formula; symmetry; case; method; remark; result
atomic Cl adlayer on Si-terminated Mo5Si3(110); -; lateral cell area: 1.01 nm²; RPBE//rev-vdW-DF2; not checked against measurements; "mean formation energy per adsorbate (1.0 per nm², against Cl2(g)) -2.05 eV; mean formation energy per adsorbate (2.0 per nm², against Cl2(g)) -2.03 eV; mean formation energy per adsorbate (3.0 per nm², against Cl2(g)) -2.00 eV; mean formation energy per adsorbate (5.0 per nm², against Cl2(g)) -1.86 eV; mean formation energy per adsorbate (6.0 per nm², against Cl2(g)) -1.81 eV; mean formation energy per adsorbate (7.0 per nm², against Cl2(g)) -1.71 eV"
Pca2₁ HfO2 with 6.25% Ti on the cation sites; -; film constrained in plane to the (111) net of the polar phase, biaxially strained by -1%, own lowest-energy orientation, alloy modeled by one Hf30Ti2O64 SQS; r²SCAN+rVV10; not checked against measurements; calculated band gap (counting any defect levels) 3.41 eV
bare Co(0001); -; "reaction [C5H14NSi]* + Ru(EtCp)2 → EtCp* + [C5H14NSi]Ru(EtCp)* (Ru(EtCp)2 = bis(ethylcyclopentadienyl)ruthenium) at a full inhibitor layer of (dimethylamino)trimethylsilane (bound by SiMe3(NMe2) → SiC5H14N* + ½ H2; 2.0 per nm²), less one molecule per cell,, 1.47 nm² cell, gas at 10 Pa"; transition-state theory on rev-vdW-DF2//r²SCAN+rVV10; "not checked against measurements; from a constrained structure, not a true saddle; the final products' energy is unknown; with estimated vibrations"; "log10 of the net rate per site in s⁻¹, ignoring competing reactions (150 °C) -35.3; log10 of the net rate per site in s⁻¹, ignoring competing reactions (250 °C) -28.8; log10 of the net rate per site in s⁻¹, ignoring competing reactions (350 °C) -24.4"
O segregated at the Σ3 (111)[1-10] symmetric tilt grain boundary in fcc Ir; -; Γ = 1/0.77 atoms/nm²; DFT-r2SCAN; not checked against measurements; free-surface segregation energy from a substitutional site in bulk Ir (negative if bound) (solute at its most stable site on either fracture surface) -3.73 eV
InAs; F-43m; substitutional Ti on the In site at the (111) intrinsic stacking fault, q = +1; PBEsol on rescaled r²SCAN geometries (VASP); "not checked against measurements; uncertain by about 0.005 eV from the potential step across the fault"; segregation energy (on the site nearest the fault plane, negative if bound, from the side of the polar fault on which the guest's energy is lower) -0.066 eV
gaseous InMe2(SiH3); -; name: dimethyl(silyl)indium; r²SCAN-D4//ωB97X-D3(BJ); not checked against measurements; "vertical ionization energy 8.54 eV; adiabatic ionization energy 7.72 eV; vertical electron affinity 0.28 eV; adiabatic electron affinity 0.76 eV; anion vertical detachment energy 1.41 eV"
amorphous InGaZnO4 generated with a cooling rate of 3 K/ps; -; "In atom (bonded to 6 O; to 5 O without the defect; 2.88 Å from the defect) at interstitial H (charge -1; as a hydroxyl; nearest metals Ga at 2.4 Å, Zn at 2.6 Å, Ga at 2.6 Å, In at 2.7 Å and In at 2.9 Å)"; DFT-r2SCAN; "not checked against measurements; a learned potential made the glass; metals trap two of the electrons, and in HSE06 such forms are almost never as stable as charge +1; includes a lasting rearrangement of the glass; without the cell's charged background, about 0.2 eV higher per unit of positive charge; with the core hole its sign may differ"; "initial-state In 1s binding-energy shift (relative to its element's mean in the defect-free film) 0.19 eV; initial-state In 1s binding-energy shift (relative to the same atom without the defect) 0.06 eV"
AlF2I adsorbed on Al-terminated γ-TiAl(110); -; -; r²SCAN+rVV10//rev-vdW-DF2; "the same calculation in rev-vdW-DF2 missed its lab check on binding energies; the slab's lower magnetic state isn't used"; "harmonic free energy of adsorption at 10 Pa (200 °C) -1.18 eV; harmonic free energy of adsorption at 10 Pa (300 °C) -0.90 eV; harmonic free energy of adsorption at 10 Pa (400 °C) -0.63 eV"